DFT results

Sn3(P2O7)2 (P21/c)
functional: r2SCAN
largest phonon frequency in the Brillouin zone: 1248 cm^-1
maximum ω$_{LO}$(Γ): 1248 cm^-1
⟨ω$_{ph}$⟩: 484 cm^-1
Debye temperature from the mean lattice vibrational frequency: 928 K
width of the largest phonon bandgap: 131 cm^-1
zero-point energy (ZPE): 89.9 meV/atom

Ca$_2$TeO$_5$ (C2/c, monoclinic)
functional: r2SCAN
largest phonon frequency in the Brillouin zone: 771 cm^-1
maximum ω$_{LO}$(Γ): 771 cm^-1
⟨ω$_{ph}$⟩: 363 cm^-1
Debye temperature from the mean lattice vibrational frequency: 695 K
width of the largest phonon bandgap: 28 cm^-1
zero-point energy (ZPE): 67.4 meV/atom

sodium triniobate (NaNb$_3$O$_8$) (Pmmn, orthorhombic)
functional: r2SCAN
largest phonon frequency in the Brillouin zone: 1003 cm^-1
maximum ω$_{LO}$(Γ): 1003 cm^-1
⟨ω$_{ph}$⟩: 366 cm^-1
Debye temperature from the mean lattice vibrational frequency: 703 K
width of the largest phonon bandgap: 39 cm^-1
zero-point energy (ZPE): 68.2 meV/atom

CsSc$_5$S$_8$ (C2/m, monoclinic)
functional: r2SCAN
largest phonon frequency in the Brillouin zone: 399 cm^-1
maximum ω$_{LO}$(Γ): 399 cm^-1
⟨ω$_{ph}$⟩: 215 cm^-1
Debye temperature from the mean lattice vibrational frequency: 412 K
width of the largest phonon bandgap: 0 cm^-1
zero-point energy (ZPE): 39.9 meV/atom

Ag$_2$MnP$_2$S$_6$ (C2/c, monoclinic)
functional: r2SCAN+rVV10
largest phonon frequency in the Brillouin zone: 582 cm^-1
maximum ω$_{LO}$(Γ): 577 cm^-1
⟨ω$_{ph}$⟩: 238 cm^-1
Debye temperature from the mean lattice vibrational frequency: 457 K
width of the largest phonon bandgap: 98 cm^-1
zero-point energy (ZPE): 44.3 meV/atom

C14 YMg$_2$ (P6$_3$/mmc, hexagonal)
functional: r2SCAN
largest phonon frequency in the Brillouin zone: 324 cm^-1
⟨ω$_{ph}$⟩: 161 cm^-1
Debye temperature from the mean lattice vibrational frequency: 308 K
width of the largest phonon bandgap: 6 cm^-1
zero-point energy (ZPE): 29.9 meV/atom
c$_V$(298 K): 0.514 J/(g K)

BaAgSb (P6$_3$/mmc, hexagonal)
functional: r2SCAN+rVV10
remark: may be too low, without LO-TO splitting
largest phonon frequency in the Brillouin zone: 162 cm^-1

BaCoRuO$_6$ (P312, trigonal)
functional: r2SCAN+U
largest phonon frequency in the Brillouin zone: 725 cm^-1
⟨ω$_{ph}$⟩: 373 cm^-1
Debye temperature from the mean lattice vibrational frequency: 716 K
width of the largest phonon bandgap: 68 cm^-1
zero-point energy (ZPE): 69.4 meV/atom
c$_V$(298 K): 0.424 J/(g K)

K$_2$Li$_2$TiS$_4$ (P4$_2$/mcm, tetragonal)
functional: r2SCAN
largest phonon frequency in the Brillouin zone: 512 cm^-1

Ba$_2$YBiO$_6$ (R$\bar{3}$, rhombohedral)
functional: r2SCAN
largest phonon frequency in the Brillouin zone: 691 cm^-1
⟨ω$_{ph}$⟩: 265 cm^-1
Debye temperature from the mean lattice vibrational frequency: 508 K
width of the largest phonon bandgap: 109 cm^-1
zero-point energy (ZPE): 49.3 meV/atom
c$_V$(298 K): 0.316 J/(g K)

Mn3Ge (Pmmn)
functional: r2SCAN
largest phonon frequency in the Brillouin zone: 272 cm^-1
⟨ω$_{ph}$⟩: 175 cm^-1
Debye temperature from the mean lattice vibrational frequency: 337 K
width of the largest phonon bandgap: 0 cm^-1
zero-point energy (ZPE): 32.6 meV/atom
c$_V$(298 K): 0.394 J/(g K)

Ag2BeSnSe4 (I-4)
functional: r2SCAN+rVV10
largest phonon frequency in the Brillouin zone: 488 cm^-1
maximum ω$_{LO}$(Γ): 484 cm^-1
⟨ω$_{ph}$⟩: 167 cm^-1
Debye temperature from the mean lattice vibrational frequency: 320 K
width of the largest phonon bandgap: 184 cm^-1
zero-point energy (ZPE): 31.0 meV/atom

Mn$_2$VS$_6$ (C2/m, monoclinic)
functional: r2SCAN+rVV10
largest phonon frequency in the Brillouin zone: 398 cm^-1
⟨ω$_{ph}$⟩: 243 cm^-1
Debye temperature from the mean lattice vibrational frequency: 465 K
width of the largest phonon bandgap: 0 cm^-1
zero-point energy (ZPE): 45.1 meV/atom
c$_V$(298 K): 0.561 J/(g K)

CuSe$_6$F$_2$ (P$\bar{1}$, triclinic)
functional: r2SCAN+rVV10
remark: may be too low, without LO-TO splitting
largest phonon frequency in the Brillouin zone: 567 cm^-1

SrCuCrS$_3$ (Cmcm, orthorhombic)
functional: r2SCAN
remark: may be too low, without LO-TO splitting
largest phonon frequency in the Brillouin zone: 351 cm^-1

mercuric tungstate (HgWO$_4$) (C2/c, monoclinic)
functional: r2SCAN
largest phonon frequency in the Brillouin zone: 957 cm^-1
maximum ω$_{LO}$(Γ): 957 cm^-1
⟨ω$_{ph}$⟩: 353 cm^-1
Debye temperature from the mean lattice vibrational frequency: 677 K
width of the largest phonon bandgap: 76 cm^-1
zero-point energy (ZPE): 65.6 meV/atom